Crystal, Case, Theory, ΔE_ZPE of activation [eV]
otherwise clean silicon (001)-(2×1) surface, "reaction GeH2* → Ge* + H2(g) (elimination from an adsorbed fragment; the group's H leaves with one of its own H atoms) bridging neighbouring atoms of two dimers in one row (Si and Si), surface supercell of 2.36 nm²", r2SCAN+rVV10, -0.11